DFT results

formula; space group; case; theory; remark; result
LaPtGe3 (110); P2/m; 12.0-Å-thick slab; DFT-HSE06; doubtful: it includes the strain energy of another functional's geometry; specific surface energy 0.91 J/m2
HgAsP; R3m; -; mTASK; -; calculated minimum direct band gap 2.104 eV
ordered Si0.75Ge0.25S2; P1; -; r²SCAN+D3(BJ); -; formation enthalpy -0.74 eV/atom
Sr2Cu3S4O; Imm2; -; DFT-r2SCAN; -; mean nearest-neighbour (NN) distance of sulfur for a coordination number of 2 2.291 Å